Calculated properties

perovskite-type SrTiO3 in which barium replaces 3 of the strontium atoms in 4 formula units, lowest arrangement found, (001) film clamped to the lattice of SrRuO3, space group P4mm, pseudocubic axes a ≤ b
functional: DFT (LDA)
remark: the same calculation in r2SCAN+rVV10 missed its lab check; for one orientation of the dopants; the cell is polar, so this may be a frozen ferroelectric's response; r2SCAN+rVV10 missed a lab check of how strain shifts anatase's soft mode; omits the quantum motion that keeps real SrTiO3 non-polar
soft-mode frequency along the a axis: 105 1/cm
frequency of the b-polarised soft phonon: 105 1/cm
frequency of the soft mode polarized along c: 174 1/cm
soft-mode fraction of the ionic dielectric tensor component ε_ion,aa: 0.11
relative weight of the soft mode in the phonon part of the permittivity (E ∥ b): 0.11
fractional soft-mode contribution to ε_ion along c: 0.28

LaLuO3 (perovskite), stress-free, space group Pnma, pseudocubic axes a ≤ b ≤ c
functional: DFT-PBEsol
remark: the same calculation in r2SCAN+rVV10 missed its lab check
soft-mode frequency along the a axis: 127 1/cm
frequency of the b-polarised soft phonon: 127 1/cm
frequency of the soft mode polarized along c: 85 1/cm
soft-mode fraction of the ionic dielectric tensor component ε_ion,aa: 0.21
relative weight of the soft mode in the phonon part of the permittivity (E ∥ b): 0.21
fractional soft-mode contribution to ε_ion along c: 0.44

LaAlO3 (perovskite), (111) film at +2% biaxial strain, space group R-3c, pseudocubic axes a ≤ b ≤ c
functional: r²SCAN+rVV10
remark: this method missed its lab check; r2SCAN+rVV10 missed a lab check of how strain shifts anatase's soft mode
soft-mode frequency along the a axis: 169 1/cm
frequency of the b-polarised soft phonon: 169 1/cm
frequency of the soft mode polarized along c: 169 1/cm
soft-mode fraction of the ionic dielectric tensor component ε_ion,aa: 0.12
relative weight of the soft mode in the phonon part of the permittivity (E ∥ b): 0.12
fractional soft-mode contribution to ε_ion along c: 0.54

perovskite-type CaTiO3 in which zirconium replaces 7 of the titanium atoms in 8 formula units, one quasi-random cell, stress-free, space group P-1, pseudocubic axes a ≤ b ≤ c
functional: DFT (LDA)
remark: the same calculation in r2SCAN+rVV10 missed its lab check
soft-mode frequency along the a axis: 84 1/cm
frequency of the b-polarised soft phonon: 112 1/cm
frequency of the soft mode polarized along c: 114 1/cm
soft-mode fraction of the ionic dielectric tensor component ε_ion,aa: 0.55
relative weight of the soft mode in the phonon part of the permittivity (E ∥ b): 0.13
fractional soft-mode contribution to ε_ion along c: 0.15

perovskite SrTiO3, (001) film at -1% biaxial strain, space group I4cm, pseudocubic axes a ≤ b
functional: r²SCAN+rVV10
remark: this method missed its lab check; functionals disagree on how polar it is; the cell is polar, so this may be a frozen ferroelectric's response; r2SCAN+rVV10 missed a lab check of how strain shifts anatase's soft mode; omits the quantum motion that keeps real SrTiO3 non-polar
soft-mode frequency along the a axis: 108 1/cm
frequency of the b-polarised soft phonon: 108 1/cm
frequency of the soft mode polarized along c: 113 1/cm
soft-mode fraction of the ionic dielectric tensor component ε_ion,aa: 0.89
relative weight of the soft mode in the phonon part of the permittivity (E ∥ b): 0.89
fractional soft-mode contribution to ε_ion along c: 0.29

Ruddlesden-Popper Sr5Ti4O13, (001) film clamped to the lattice of SrRuO3, space group Cc, the ideal Ruddlesden-Popper cell's axes a ≤ b
functional: DFT-PBEsol
remark: the same calculation in r2SCAN+rVV10 missed its lab check; functionals disagree on whether it's polar; the cell is polar, so this may be a frozen ferroelectric's response; its symmetry isn't settled; r2SCAN+rVV10 missed a lab check of how strain shifts anatase's soft mode
soft-mode frequency along the a axis: 58 1/cm
frequency of the b-polarised soft phonon: 58 1/cm
frequency of the soft mode polarized along c: 170 1/cm
soft-mode fraction of the ionic dielectric tensor component ε_ion,aa: 0.22
relative weight of the soft mode in the phonon part of the permittivity (E ∥ b): 0.22
fractional soft-mode contribution to ε_ion along c: 0.12

rutile TiO2, (111) film clamped to the lattice of SnO2, space group Cc, the ideal rutile cell's axes a ≤ b
functional: DFT-PBEsol
remark: the same calculation in r2SCAN+rVV10 missed its lab check; the cell is polar, so this may be a frozen ferroelectric's response; r2SCAN+rVV10 missed a lab check of how strain shifts anatase's soft mode; undoped rutile TiO2 comes out much too soft
soft-mode frequency along the a axis: 96 1/cm
frequency of the b-polarised soft phonon: 96 1/cm
frequency of the soft mode polarized along c: 98 1/cm
soft-mode fraction of the ionic dielectric tensor component ε_ion,aa: 0.34
relative weight of the soft mode in the phonon part of the permittivity (E ∥ b): 0.34
fractional soft-mode contribution to ε_ion along c: 0.42

rutile TiO2 with 2 Al_Ti and 1 V_O per 16-f.u. cell, lowest arrangement found, (100) film at +1% biaxial strain, space group P1, the ideal rutile cell's axes
functional: r²SCAN+rVV10
remark: this method missed its lab check; the rutile cell can't hold a distortion that may lower it; the cell is polar, so this may be a frozen ferroelectric's response; r2SCAN+rVV10 missed a lab check of how strain shifts anatase's soft mode; undoped rutile TiO2 comes out much too soft
soft-mode frequency along the a axis: 79 1/cm
frequency of the b-polarised soft phonon: 79 1/cm
frequency of the soft mode polarized along c: 57 1/cm
soft-mode fraction of the ionic dielectric tensor component ε_ion,aa: 0.22
relative weight of the soft mode in the phonon part of the permittivity (E ∥ b): 0.27
fractional soft-mode contribution to ε_ion along c: 0.65

perovskite CaTiO3 with 1 Al for Ti and 1 Ta for Ti in 8 formula units, lowest arrangement found, stress-free, space group P-1, pseudocubic axes a ≤ b ≤ c
functional: DFT (LDA)
remark: the same calculation in r2SCAN+rVV10 missed its lab check
soft-mode frequency along the a axis: 97 1/cm
frequency of the b-polarised soft phonon: 97 1/cm
frequency of the soft mode polarized along c: 91 1/cm
soft-mode fraction of the ionic dielectric tensor component ε_ion,aa: 0.27
relative weight of the soft mode in the phonon part of the permittivity (E ∥ b): 0.15
fractional soft-mode contribution to ε_ion along c: 0.16

Ruddlesden-Popper-type Sr3Ti2O7, stress-free, space group I4/mmm, the ideal Ruddlesden-Popper cell's axes a ≤ b
functional: DFT (LDA)
remark: the same calculation in r2SCAN+rVV10 missed its lab check
soft-mode frequency along the a axis: 98 1/cm
frequency of the b-polarised soft phonon: 98 1/cm
frequency of the soft mode polarized along c: 200 1/cm
soft-mode fraction of the ionic dielectric tensor component ε_ion,aa: 0.12
relative weight of the soft mode in the phonon part of the permittivity (E ∥ b): 0.12
fractional soft-mode contribution to ε_ion along c: 0.32

perovskite cell of 4 SrTiO3 units with co-substitution of 1 Sr by La and 1 Ti by Al, lowest arrangement found, (001) film at +3% biaxial strain, space group P1, pseudocubic axes a ≤ b
functional: DFT (LDA)
remark: the same calculation in r2SCAN+rVV10 missed its lab check; for one orientation of the dopants; the cell is polar, so this may be a frozen ferroelectric's response; r2SCAN+rVV10 missed a lab check of how strain shifts anatase's soft mode; omits the quantum motion that keeps real SrTiO3 non-polar
soft-mode frequency along the a axis: 123 1/cm
frequency of the b-polarised soft phonon: 39 1/cm
frequency of the soft mode polarized along c: 138 1/cm
soft-mode fraction of the ionic dielectric tensor component ε_ion,aa: 0.34
relative weight of the soft mode in the phonon part of the permittivity (E ∥ b): 0.46
fractional soft-mode contribution to ε_ion along c: 0.11

anatase cell of 16 TiO2 units in which indium replaces 2 of the titanium atoms and 1 oxygen atom is missing, lowest arrangement found, stress-free, space group Pm, the ideal anatase cell's axes a ≤ b
functional: r²SCAN+rVV10
remark: this method missed its lab check
soft-mode frequency along the a axis: 255 1/cm
frequency of the b-polarised soft phonon: 83 1/cm
frequency of the soft mode polarized along c: 313 1/cm
soft-mode fraction of the ionic dielectric tensor component ε_ion,aa: 0.44
relative weight of the soft mode in the phonon part of the permittivity (E ∥ b): 0.18
fractional soft-mode contribution to ε_ion along c: 0.41

anatase TiO2 with 2 Ga for Ti and 1 W for Ti in 16 formula units, lowest arrangement found, stress-free, space group P-4m2, the ideal anatase cell's axes a ≤ b
functional: DFT-PBEsol
remark: the same calculation in r2SCAN+rVV10 missed its lab check
soft-mode frequency along the a axis: 245 1/cm
frequency of the b-polarised soft phonon: 245 1/cm
frequency of the soft mode polarized along c: 324 1/cm
soft-mode fraction of the ionic dielectric tensor component ε_ion,aa: 0.52
relative weight of the soft mode in the phonon part of the permittivity (E ∥ b): 0.52
fractional soft-mode contribution to ε_ion along c: 0.60

perovskite superlattice with SrTiO3 and BaZrO3 layered parallel to the (110) plane, 1 and 1 cation planes in turn, stress-free, space group Fmm2, pseudocubic axes a ≤ b
functional: DFT-PBEsol
remark: the same calculation in r2SCAN+rVV10 missed its lab check; the cell is polar, so this may be a frozen ferroelectric's response; omits the quantum motion that keeps real SrTiO3 non-polar
soft-mode frequency along the a axis: 139 1/cm
frequency of the b-polarised soft phonon: 139 1/cm
frequency of the soft mode polarized along c: 125 1/cm
soft-mode fraction of the ionic dielectric tensor component ε_ion,aa: 0.12
relative weight of the soft mode in the phonon part of the permittivity (E ∥ b): 0.12
fractional soft-mode contribution to ε_ion along c: 0.45

TiO2:Sc,W (rutile, 2 Sc_Ti + 1 W_Ti in 8 f.u.), lowest arrangement found, stress-free, space group Imm2, the ideal rutile cell's axes a ≤ b
functional: r²SCAN+rVV10
remark: this method missed its lab check; the cell is polar, so this may be a frozen ferroelectric's response; undoped rutile TiO2 comes out much too soft
soft-mode frequency along the a axis: 125 1/cm
frequency of the b-polarised soft phonon: 125 1/cm
frequency of the soft mode polarized along c: 100 1/cm
soft-mode fraction of the ionic dielectric tensor component ε_ion,aa: 0.14
relative weight of the soft mode in the phonon part of the permittivity (E ∥ b): 0.14
fractional soft-mode contribution to ε_ion along c: 0.64

anatase TiO2 with 2 Lu for Ti and 1 O vacancy in 16 formula units, lowest arrangement found, stress-free, space group Pm, the ideal anatase cell's axes a ≤ b
functional: DFT (LDA)
remark: the same calculation in r2SCAN+rVV10 missed its lab check; functionals disagree on whether it's polar; the cell is polar, so this may be a frozen ferroelectric's response
soft-mode frequency along the a axis: 48 1/cm
frequency of the b-polarised soft phonon: 43 1/cm
frequency of the soft mode polarized along c: 319 1/cm
soft-mode fraction of the ionic dielectric tensor component ε_ion,aa: 0.25
relative weight of the soft mode in the phonon part of the permittivity (E ∥ b): 0.63
fractional soft-mode contribution to ε_ion along c: 0.13

periodic (001) heterostructure of alternating B1-phase MgO and BeO layers, 7 and 1 cation planes in turn, stress-free, space group P21, pseudocubic axes a ≤ b
functional: r²SCAN+rVV10
remark: this method missed its lab check; functionals give different space groups
soft-mode frequency along the a axis: 411 1/cm
frequency of the b-polarised soft phonon: 407 1/cm
frequency of the soft mode polarized along c: 269 1/cm
soft-mode fraction of the ionic dielectric tensor component ε_ion,aa: 0.62
relative weight of the soft mode in the phonon part of the permittivity (E ∥ b): 0.65
fractional soft-mode contribution to ε_ion along c: 0.11

Ruddlesden-Popper-type Ca2SnO4, stress-free, space group Pbca, the ideal Ruddlesden-Popper cell's axes a ≤ b
functional: r²SCAN+rVV10
remark: this method missed its lab check
soft-mode frequency along the a axis: 248 1/cm
frequency of the b-polarised soft phonon: 248 1/cm
frequency of the soft mode polarized along c: 210 1/cm
soft-mode fraction of the ionic dielectric tensor component ε_ion,aa: 0.12
relative weight of the soft mode in the phonon part of the permittivity (E ∥ b): 0.12
fractional soft-mode contribution to ε_ion along c: 0.27

perovskite CaTiO3 supercell of 8 formula units with 2 Ti replaced by Al and 1 O removed, lowest arrangement found, stress-free, space group P1, pseudocubic axes a ≤ b ≤ c
functional: DFT-PBEsol
remark: the same calculation in r2SCAN+rVV10 missed its lab check; the cell is polar, so this may be a frozen ferroelectric's response
soft-mode frequency along the a axis: 123 1/cm
frequency of the b-polarised soft phonon: 133 1/cm
frequency of the soft mode polarized along c: 52 1/cm
soft-mode fraction of the ionic dielectric tensor component ε_ion,aa: 0.16
relative weight of the soft mode in the phonon part of the permittivity (E ∥ b): 0.12
fractional soft-mode contribution to ε_ion along c: 0.39

rutile phase of TiO2, (111) film strained 50% of the way to the lattice of WO2, space group C2/c, the ideal rutile cell's axes a ≤ b
functional: DFT (LDA)
remark: the same calculation in r2SCAN+rVV10 missed its lab check; r2SCAN+rVV10 missed a lab check of how strain shifts anatase's soft mode; undoped rutile TiO2 comes out much too soft
soft-mode frequency along the a axis: 113 1/cm
frequency of the b-polarised soft phonon: 113 1/cm
frequency of the soft mode polarized along c: 92 1/cm
soft-mode fraction of the ionic dielectric tensor component ε_ion,aa: 0.24
relative weight of the soft mode in the phonon part of the permittivity (E ∥ b): 0.24
fractional soft-mode contribution to ε_ion along c: 0.41

Ruddlesden-Popper Sr3Zr2O7, (001) film at -2% biaxial strain, space group Cmc21, the ideal Ruddlesden-Popper cell's axes a ≤ b
functional: DFT (LDA)
remark: the same calculation in r2SCAN+rVV10 missed its lab check; r2SCAN+rVV10 missed a lab check of how strain shifts anatase's soft mode
soft-mode frequency along the a axis: 148 1/cm
frequency of the b-polarised soft phonon: 148 1/cm
frequency of the soft mode polarized along c: 194 1/cm
soft-mode fraction of the ionic dielectric tensor component ε_ion,aa: 0.11
relative weight of the soft mode in the phonon part of the permittivity (E ∥ b): 0.11
fractional soft-mode contribution to ε_ion along c: 0.18

superlattice of alternating (001) layers of anatase TiO2 and GeO2, 2 and 2 cation planes in turn, stress-free, space group P21/m, the ideal anatase cell's axes a ≤ b
functional: DFT (LDA)
remark: the same calculation in r2SCAN+rVV10 missed its lab check
soft-mode frequency along the a axis: 299 1/cm
frequency of the b-polarised soft phonon: 310 1/cm
frequency of the soft mode polarized along c: 466 1/cm
soft-mode fraction of the ionic dielectric tensor component ε_ion,aa: 0.24
relative weight of the soft mode in the phonon part of the permittivity (E ∥ b): 0.48
fractional soft-mode contribution to ε_ion along c: 0.97

TiO2:Al,F (rutile, 1 Al_Ti + 1 F_O in 8 f.u.), lowest arrangement found, (001) film at -2% biaxial strain, space group Cm, the ideal rutile cell's axes a ≤ b
functional: r²SCAN+rVV10
remark: this method missed its lab check; r2SCAN+rVV10 missed a lab check of how strain shifts anatase's soft mode; undoped rutile TiO2 comes out much too soft
soft-mode frequency along the a axis: 67 1/cm
frequency of the b-polarised soft phonon: 67 1/cm
frequency of the soft mode polarized along c: 125 1/cm
soft-mode fraction of the ionic dielectric tensor component ε_ion,aa: 0.17
relative weight of the soft mode in the phonon part of the permittivity (E ∥ b): 0.17
fractional soft-mode contribution to ε_ion along c: 0.54

superlattice of alternating rutile TiO2 and SnO2 layers in the (100) orientation, 2 and 2 cation planes in turn, stress-free, space group Pc, the ideal rutile cell's axes
functional: r²SCAN+rVV10
remark: this method missed its lab check; the cell is polar, so this may be a frozen ferroelectric's response; undoped rutile TiO2 comes out much too soft
soft-mode frequency along the a axis: 228 1/cm
frequency of the b-polarised soft phonon: 215 1/cm
frequency of the soft mode polarized along c: 111 1/cm
soft-mode fraction of the ionic dielectric tensor component ε_ion,aa: 0.15
relative weight of the soft mode in the phonon part of the permittivity (E ∥ b): 0.16
fractional soft-mode contribution to ε_ion along c: 0.42